formula  space group  case  method  remark  surface energy γ [J/m2]  experiment
monoclinic GeSiO₄ (001)  No. 4  slab thickness = 14.1 Å  PET-MAD-S 1.6 (machine-learned potential)  -  1.70  -
Au2O3  Fdd2  (010) surface, 12.8 Å film  SevenNet-0 (machine-learned potential)  -  0.69  -
FeNiB  Ima2  (010) surface, 10.0 Å film  DFT-LDA  doubtful: it includes the strain energy of another functional's geometry  3.51  -
wurtzite CdSe (101̄0)  -  slab thickness = 7.5 Å  GGA-PBE  doubtful: it includes the strain energy of another functional's geometry  0.22  -
orthorhombic CdSb (010)  No. 61  slab thickness = 8.3 Å  DFT-LDA  doubtful: it includes the strain energy of another functional's geometry  0.48  -
rhombohedral K₄PtNi (112̄0)  No. 166  slab thickness = 10.7 Å  GGA-PBEsol  -  0.24  -
tetragonal Si₂CGe (100)  No. 115  slab thickness = 15.6 Å  PET-MAD-S 1.6 (machine-learned potential)  -  0.80  -
W (311)  -  slab thickness = 4.8 Å  PET-OMAD-S (machine-learned potential)  -  3.83  W (Im-3m): mean surface energy 2.9 J/m² (crystal-vapour)
orthorhombic La₄N₂Se₃ (100)  No. 58  slab thickness = 10.8 Å  GGA-PBEsol  doubtful: it includes the strain energy of another functional's geometry  0.96  -
monoclinic ZnSiO₃ (100)  No. 12  slab thickness = 11.8 Å  DFT-LDA  doubtful: it includes the strain energy of another functional's geometry  2.20  -
wurtzite-derived ZnSiN₂ (010)  -  slab thickness = 15.8 Å  GGA-PBE  -  1.91  -
rhombohedral HgIn (112̄0)  No. 166  slab thickness = 5.6 Å  PBE+D3  doubtful: it includes the strain energy of another functional's geometry  0.54  -
trigonal ZrWC (112̄0)  No. 156  slab thickness = 7.8 Å  GGA-PBE  doubtful: it includes the strain energy of another functional's geometry  2.56  -
trigonal Ga₂PAs (112̄0)  No. 156  slab thickness = 5.9 Å  PBE+D3(BJ)  doubtful: it includes the strain energy of another functional's geometry  0.86  -
CoPtAl2  Pmc21  (010) surface, 15.5 Å film  DFT-LDA  doubtful: it includes the strain energy of another functional's geometry  2.27  -
rhombohedral Sb  R-3m  (11-20) surface, 8.8 Å film  PET-MAD-S 1.6 (machine-learned potential)  -  0.42  -